Computed values

At the r2SCAN+rVV10 level, trigonal CrGa$_2$Se$_4$ (P$\bar{3}$m1, trigonal) shows a mass density of 5.12 g/cm3, an E$_{compound}$ − E$_{competing}$ phases of 66 meV atom⁻¹, a cohesive energy (E$_{coh}$) of 3.63 eV per atom and a DOS(E$_F$) of 0.39 per eV per atom.

According to SCAN, tetragonal Li$_3$Mg$_2$NbS$_8$Zn$_2$ (P$\bar{4}$, tetragonal) has a mass density of 2.69 g/cm3.

According to r²SCAN, hexagonal B$_3$Ba$_7$O$_{13}$PTe (P6$_3$mc, hexagonal) has a mass density of 5.31 g/cm3, an E$_{compound}$ − E$_{competing}$ phases of 43 meV atom⁻¹ and a cohesive energy (E$_{coh}$) of 5.96 eV per atom.

According to r²SCAN, rhombohedral AsOSmZn (R$\bar{3}$m, rhombohedral) has a mass density of 7.01 g/cm3 and an E$_{compound}$ − E$_{competing}$ phases of 10 meV atom⁻¹.

At the r²SCAN level, tetragonal FePd$_8$ (I4/mmm, tetragonal) shows a mass density of 11.40 g/cm3, an E$_{compound}$ − E$_{competing}$ phases of -7 meV atom⁻¹, a cohesive energy (E$_{coh}$) of 4.27 eV per atom and a DOS(E$_F$) of 0.76 per eV per atom.

At the r²SCAN level, hexagonal chromium dinitride (CrN$_2$) (P6$_3$/mmc, hexagonal) shows a mass density of 5.69 g/cm3 and an E$_{compound}$ − E$_{competing}$ phases of 248 meV atom⁻¹.

According to r2SCAN+rVV10, orthorhombic Al$_2$CsCuTe$_4$ (Ima2, orthorhombic) has a mass density of 4.29 g/cm3, an E$_{compound}$ − E$_{competing}$ phases of 48 meV atom⁻¹ and a cohesive energy (E$_{coh}$) of 3.45 eV per atom.

At the r2SCAN+rVV10 level, monoclinic Ba$_2$Bi$_2$O$_5$ (P2$_1$/c, monoclinic) shows a mass density of 7.79 g/cm3, an E$_{compound}$ − E$_{competing}$ phases of -37 meV atom⁻¹ and a cohesive energy (E$_{coh}$) of 4.80 eV per atom.